Calculated properties

HSE12s gives hexagonal YPt6B2 [P6/mmm, #191] a DOS near EF (about ±0.2 eV) of 0.226 states/eV per atom.
SevenNet-0 (machine-learned potential) predicts that orthorhombic TiMo2RuN2 [Imm2, #44] has a bulk modulus B0 of 200 GPa.
DFT (PBEsol) gives tetragonal ordered Mg0.5Zn0.5O [P4/nmm, #129] (+3% [100] uniaxial strain) an average volume per atom of 9.7 Å3/atom.
WC predicts that tetragonal LiScAgGa [I-4m2, #119] (remark: doubtful: the gap is so narrow that the bands may be crossed or inverted) has a computed band gap Eg of 0.04 eV.
revTPSS predicts that orthorhombic ScIn2AlN4 [Cmmm, #65] (remark: doubtful) has a harmonic average of the effective mass of holes over crystal directions of 0.445 m0.
DFT (PBEsol) gives Cr2FeAl [Pmmm] (+2.4% biaxial strain in the (001) plane, other dimensions held) (remark: doubtful) a lowest Γ-point phonon frequency excluding acoustic modes (imaginary reported as negative) of 133.0 cm^-1.
DFT (r2SCAN) predicts that orthorhombic lanthanum gallate [Pnma, #62] (biaxial ε∥ = -1.5%, (001) plane) has a strain-induced change in total energy of 4.954 meV per atom and an average of the two in-plane principal stresses (tension taken as positive) of -4.618 GPa.
PET-OMAD-S (machine-learned potential) gives orthorhombic Cu2ZnSnSe2Te2 [Fmm2, #42] (remark: without LO-TO splitting) a highest phonon wavenumber at q = 0 (without LO–TO splitting) of 203 cm^-1.
DFT (r2SCAN) gives orthorhombic BaGe2F6 [Immm, #71] a harmonic average of the effective mass of holes over crystal directions of 1.971 m0.
DFT (PBEsol) predicts that hexagonal Ni6Ge2Si [P-62m, #189] has a unit-cell parameter a of 6.370 Å, a c-axis length of 2.898 Å, a calculated density of 8.569 g/cm3, a mean nearest-neighbor separation of 2.323 Å, a shortest Ni–neighbor distance in the first coordination shell of 2.272 Å and a distance from Ni to its farthest first-shell neighbor of 2.898 Å.
DFT (PBEsol) predicts that Cs2KNaOI2 [Immm] (remark: doubtful: the cell and its end members may not have kept one structure) has a ΔH_mix relative to Cs2K2OI2 (I4/mmm) and Cs2Na2OI2 (I4/mmm) of -2.136 meV per atom.
DFT (r2SCAN) predicts that monoclinic BaSr4N2S2 [C2/m, #12] has a harmonic average of the effective mass of holes over crystal directions of 1.985 m0, a max. Γ phonon freq. (computed cell) of 380.9 cm^-1 and a ΔH_mix relative to Sr5N2S2 (C2/m) and Ba5N2S2 (C2/m) of 6.300 meV per atom.
DFT (r2SCAN) predicts that triclinic Na2CdZn3AlGaS8 [P1, #1] has an average volume per atom of 22.0 Å3/atom.
DFT (r2SCAN) predicts that cubic V2MoCr [Fm-3m, #225] (+0.75% [110] uniaxial strain) has a calculated density of 7.821 g/cm3, a mean nearest-neighbor separation of 2.571 Å, a shortest V–neighbor distance in the first coordination shell of 2.570 Å and a distance from V to its farthest first-shell neighbor of 2.595 Å.
DFT (PBEsol) predicts that trigonal Mg3Mn3Se4Te2 [P3m1, #156] (remark: not the ground state) has an average volume per atom of 27.3 Å3/atom.
DFT (r2SCAN) gives Zr2CAs [P63/mmc] an average volume per atom of 16.5 Å3/atom.